Computed values

Formula & Symmetry & System & Functional & Result \\
\hline
Zr7N8 & Fm-3m & spin-orbit: if heavy & r2SCAN meta-GGA & r2SCAN resistivity of a square wire of width 8 nm at room temperature, including any spin-orbit correction 27.3 μΩ·cm \\
Mg2In & P-62m & spin-orbit: if heavy & r2SCAN meta-GGA & r2SCAN resistivity of a square wire of width 8 nm at room temperature, including any spin-orbit correction 16.3 μΩ·cm \\
Sc5Ti3N8 & R-3m & - & r2SCAN meta-GGA & r2SCAN resistivity of a square wire of width 8 nm at room temperature, including any spin-orbit correction 31.9 μΩ·cm; electron Drude lifetime τD at room temperature from r2SCAN, with spin–orbit correction if any 11.2 fs; phonon-limited resistivity at 77 K from the Ziman formula (r2SCAN, including any spin-orbit correction) 0.78 μΩ·cm; ħω_p (r2SCAN, incl. any SOC correction) 5.25 eV; (1/ρ)(dρ/dT) of the phonon-limited resistivity at room temperature in r2SCAN with any SOC correction 0.491 % per K; ρ_max/ρ_min over directions (r2SCAN, SOC-corrected where applicable) 1.03 \\
Sc3B3N & P-3m1, trigonal & spin-orbit: if heavy & r2SCAN meta-GGA & r2SCAN resistivity of a square wire of width 8 nm at room temperature, including any spin-orbit correction 33.4 μΩ·cm \\
PdRhMg4 & F-43m, cubic & - & r2SCAN meta-GGA & r2SCAN resistivity of a square wire of width 8 nm at room temperature, including any spin-orbit correction 37.3 μΩ·cm; electron momentum relaxation time at room temperature (Drude model) 30.2 fs; phonon-limited resistivity at 77 K from the Ziman formula (r2SCAN, including any spin-orbit correction) 2.43 μΩ·cm; ħω_p (r²SCAN) 3.20 eV; (1/ρ)(dρ/dT) of the phonon-limited resistivity at room temperature in r2SCAN with any SOC correction 0.368 % per K; ρ_max/ρ_min over directions (r2SCAN, SOC-corrected where applicable) 1.00 \\
Sc4SeS3 & Cmmm, orthorhombic & - & r2SCAN meta-GGA & r2SCAN resistivity of a square wire of width 8 nm at room temperature, including any spin-orbit correction 46.4 μΩ·cm; electron Drude lifetime τD at room temperature from r2SCAN, with spin–orbit correction if any 7.0 fs; phonon-limited resistivity at 77 K from the Ziman formula (r2SCAN, including any spin-orbit correction) 6.26 μΩ·cm; ħω_p (r²SCAN) 4.03 eV; (1/ρ)(dρ/dT) of the phonon-limited resistivity at room temperature in r2SCAN with any SOC correction 0.367 % per K; ρ_max/ρ_min over directions (r2SCAN, SOC-corrected where applicable) 1.78 \\
GaMg4B4N & P-3m1, trigonal & spin-orbit: if heavy & r2SCAN meta-GGA & r2SCAN resistivity of a square wire of width 8 nm at room temperature, including any spin-orbit correction 38.0 μΩ·cm \\
Tm6C2O2N & P-3m1, trigonal & spin-orbit: if heavy & r2SCAN meta-GGA & r2SCAN resistivity of a square wire of width 8 nm at room temperature, including any spin-orbit correction 38.6 μΩ·cm \\
TcMo9Ti2 & P-3m1, trigonal & spin-orbit: if heavy & r2SCAN meta-GGA & r2SCAN resistivity of a square wire of width 8 nm at room temperature, including any spin-orbit correction 17.3 μΩ·cm \\
Sc5As4S & Immm, orthorhombic & - & r2SCAN meta-GGA & r2SCAN resistivity of a square wire of width 8 nm at room temperature, including any spin-orbit correction 36.2 μΩ·cm; electron momentum relaxation time at room temperature (Drude model) 22.1 fs; phonon-limited resistivity at 77 K from the Ziman formula (r2SCAN, including any spin-orbit correction) 1.73 μΩ·cm; ħω_p (r²SCAN) 3.51 eV; (1/ρ)(dρ/dT) of the phonon-limited resistivity at room temperature in r2SCAN with any SOC correction 0.391 % per K; ρ_max/ρ_min over directions (r2SCAN, SOC-corrected where applicable) 1.05 \\
La5PdSe4 & I4/mmm & - & r2SCAN meta-GGA & r2SCAN resistivity of a square wire of width 8 nm at room temperature, including any spin-orbit correction 63.6 μΩ·cm; electron Drude lifetime τD at room temperature from r2SCAN, with spin–orbit correction if any 8.5 fs; phonon-limited resistivity at 77 K from the Ziman formula (r2SCAN, including any spin-orbit correction) 13.12 μΩ·cm; ħω_p (r2SCAN, incl. any SOC correction) 3.05 eV; (1/ρ)(dρ/dT) of the phonon-limited resistivity at room temperature in r2SCAN with any SOC correction 0.343 % per K; ratio of the resistivity along the least conductive direction to that along the most conductive 4.22 \\
ZrTi3C4 & R-3m & spin-orbit: if heavy & r2SCAN meta-GGA & r2SCAN resistivity of a square wire of width 8 nm at room temperature, including any spin-orbit correction 43.1 μΩ·cm \\
Sc3SiB5 & Amm2, orthorhombic & - & r2SCAN meta-GGA & r2SCAN resistivity of a square wire of width 8 nm at room temperature, including any spin-orbit correction 20.3 μΩ·cm; electron Drude lifetime τD at room temperature from r2SCAN, with spin–orbit correction if any 18.7 fs; Ziman resistivity ρe-ph at T = 77 K 0.38 μΩ·cm; ħω_p (r2SCAN, incl. any SOC correction) 4.81 eV; (1/ρ)(dρ/dT) of the phonon-limited resistivity at room temperature in r2SCAN with any SOC correction 0.517 % per K; ρ_max/ρ_min over directions (r2SCAN, SOC-corrected where applicable) 1.65 \\
Co2LiSi & Fm-3m, cubic & spin-orbit: if heavy & r2SCAN meta-GGA & r2SCAN resistivity of a square wire of width 8 nm at room temperature, including any spin-orbit correction 12.9 μΩ·cm \\
Nb2ScGeC & Cmcm, orthorhombic & spin-orbit: if heavy & r2SCAN meta-GGA & r2SCAN resistivity of a square wire of width 8 nm at room temperature, including any spin-orbit correction 32.1 μΩ·cm \\
GaInNi2 & Pmm2, orthorhombic & spin-orbit: if heavy & r2SCAN meta-GGA & r2SCAN resistivity of a square wire of width 8 nm at room temperature, including any spin-orbit correction 7.2 μΩ·cm \\
Al4Zn3CaLi & P4/mmm, tetragonal & spin-orbit: if heavy & r2SCAN meta-GGA & r2SCAN resistivity of a square wire of width 8 nm at room temperature, including any spin-orbit correction 31.6 μΩ·cm \\
PdNiP4 & P2/m, monoclinic & spin-orbit: if heavy & r2SCAN meta-GGA & r2SCAN resistivity of a square wire of width 8 nm at room temperature, including any spin-orbit correction 46.5 μΩ·cm \\
Ti7B10N2 & P-6m2, hexagonal & - & r2SCAN meta-GGA & r2SCAN resistivity of a square wire of width 8 nm at room temperature, including any spin-orbit correction 47.3 μΩ·cm; electron Drude lifetime τD at room temperature from r2SCAN, with spin–orbit correction if any 22.2 fs; phonon-limited resistivity at 77 K from the Ziman formula (r2SCAN, including any spin-orbit correction) 1.16 μΩ·cm; ħω_p (r2SCAN, incl. any SOC correction) 2.92 eV; phonon-limited temperature coefficient of resistivity α (300 K) 0.487 % per K; ρ_max/ρ_min over directions (r2SCAN, SOC-corrected where applicable) 1.50 \\
Li2Y2MgZr3N7 & R3m & spin-orbit: if heavy & r2SCAN meta-GGA & r2SCAN resistivity of a square wire of width 8 nm at room temperature, including any spin-orbit correction 53.1 μΩ·cm \\
In2Ti4B2C & R-3m, rhombohedral & spin-orbit: if heavy & r2SCAN meta-GGA & r2SCAN resistivity of a square wire of width 8 nm at room temperature, including any spin-orbit correction 21.7 μΩ·cm \\
NbSiAs & P4/nmm, tetragonal & spin-orbit: if heavy & r2SCAN meta-GGA & r2SCAN resistivity of a square wire of width 8 nm at room temperature, including any spin-orbit correction 82.5 μΩ·cm \\
Ca2Na2N & P-3m1, trigonal & spin-orbit: if heavy & r2SCAN meta-GGA & r2SCAN resistivity of a square wire of width 8 nm at room temperature, including any spin-orbit correction 16.6 μΩ·cm \\
NbBeB & P63/mmc & spin-orbit: if heavy & r2SCAN meta-GGA & r2SCAN resistivity of a square wire of width 8 nm at room temperature, including any spin-orbit correction 45.7 μΩ·cm \\